{"formula": "Fe4Ni", "sg": "I4/mmm", "xc": "DFT (PBEsol)", "remark": "doubtful: it includes the strain energy of another functional's geometry", "formation energy per atom [eV per atom]": 0.05}
{"formula": "V12SnGeSi2", "sg": "Fm-3", "xc": "PET-OMat-S (machine-learned potential)", "formation energy per atom [eV per atom]": -0.32}
{"formula": "PdSi2Ti", "sg": "Pmn2_1, #31", "xc": "PBE+rVV10L", "remark": "doubtful: it includes the strain energy of another functional's geometry", "formation energy per atom [eV per atom]": -0.54}
{"formula": "Na2O4Se", "sg": "Fddd, #70", "xc": "DFT-LDA", "formation energy per atom [eV per atom]": -1.46, "lab value": "formation enthalpy -258 kcal/mol, or -1.6 eV/atom (298 K)"}
{"formula": "Cd2Pb5Se2SnTe6", "sg": "Fmmm, #69", "xc": "DFT (PBEsol)", "formation energy per atom [eV per atom]": -0.35}
{"formula": "Ga3AlN4", "sg": "Pm", "xc": "PW91", "remark": "doubtful: it includes the strain energy of another functional's geometry", "formation energy per atom [eV per atom]": -0.74}
{"formula": "ordered AlP0.5Sb0.5", "sg": "Pmn2_1, #31", "xc": "PW91", "formation energy per atom [eV per atom]": -0.40}
{"formula": "ordered In0.5Ga0.5As", "sg": "Amm2, #38", "xc": "PBE+D3", "remark": "doubtful: it includes the strain energy of another functional's geometry", "formation energy per atom [eV per atom]": -0.29}
{"formula": "ordered Ga0.5Al0.5P", "sg": "Pmc2_1, #26", "xc": "DFT (PBEsol)", "formation energy per atom [eV per atom]": -0.48}
{"formula": "CaCd2P2", "sg": "P-3m1", "xc": "DFT (PBE)", "formation energy per atom [eV per atom]": -0.60}
{"formula": "Ga2KZn2", "sg": "P4/nmm, #129", "xc": "DFT-LDA", "formation energy per atom [eV per atom]": 0.01}
{"formula": "In3Sn", "sg": "Cm", "xc": "r2SCAN+D3(BJ)+SOC", "remark": "doubtful: it includes the strain energy of another functional's geometry", "formation energy per atom [eV per atom]": 0.04}
{"formula": "ordered Ta0.6Nb0.4Si", "sg": "Immm, #71", "xc": "DFT (PBEsol)", "formation energy per atom [eV per atom]": -0.15}
{"formula": "ordered W0.25Mo0.75O3", "sg": "Cm, #8", "case": "2D form, 1 layer", "xc": "rev-vdW-DF2", "formation energy per atom [eV per atom]": -2.08}
{"formula": "FeMnP2S6", "sg": "C2, #5", "case": "2D form, 1 layer", "xc": "MACE-MPA-0 (machine-learned potential)", "remark": "doubtful: it includes the strain energy of another functional's geometry", "formation energy per atom [eV per atom]": -0.33}
{"formula": "CrN3Sr3", "sg": "P6_3/m, #176", "xc": "DFT (PBE)", "formation energy per atom [eV per atom]": -0.84}
{"formula": "HgPdPtTe3", "sg": "C2/m, #12", "xc": "optB88-vdW", "formation energy per atom [eV per atom]": -0.31}
{"formula": "B6NP5", "sg": "P31m, #157", "xc": "DFT (PBE)", "formation energy per atom [eV per atom]": -0.37}
{"formula": "KRbY2Cd2As4", "sg": "Cm", "xc": "DFT (PBE)", "remark": "doubtful: it includes the strain energy of another functional's geometry", "formation energy per atom [eV per atom]": -0.70}
{"formula": "rhombohedral GaLaO3", "sg": "R-3c, #167", "xc": "PBE+D3", "remark": "doubtful: it includes the strain energy of another functional's geometry", "formation energy per atom [eV per atom]": -2.71}
{"formula": "N8Si3Zr3", "sg": "R3, #146", "xc": "r2SCAN meta-GGA", "remark": "doubtful: it includes the strain energy of another functional's geometry", "formation energy per atom [eV per atom]": -1.29}
{"formula": "rucklidgeite (PbBi2Te4)", "sg": "R-3m", "case": "sheet, 1 layer", "xc": "rev-vdW-DF2", "formation energy per atom [eV per atom]": -0.22}
{"formula": "MoNb", "sg": "Cmmm, #65", "xc": "SevenNet-0 (machine-learned potential)", "formation energy per atom [eV per atom]": -0.15}
{"formula": "N3NaSi2", "sg": "Cmc2_1, #36", "xc": "DFT-LDA", "remark": "doubtful: it includes the strain energy of another functional's geometry", "formation energy per atom [eV per atom]": -1.41}